anti-NiAs-type rhodium monoboride, (10-10) surface plane, 5.8 Å thin film by r2SCAN+rVV10 (remark: doubtful: it includes the strain energy of another functional's geometry) → surface formation energy 2.88 J/m²
tetragonal LaAgOSe (P4/nmm), (100) surface plane, 6.1 Å thin film by MACE-MPA-0 (machine-learned potential) → surface formation energy 0.83 J/m²
CaInF6 (Fm-3m), (001) surface, 8.6 Å film by DFT (LDA) (remark: doubtful: it includes the strain energy of another functional's geometry) → surface formation energy 0.41 J/m²
rhombohedral ZnGa4As4S (R3m), (11-20) surface plane, 6.0 Å thin film by HISS+SOC (remark: doubtful: it includes the strain energy of another functional's geometry) → surface formation energy 0.76 J/m²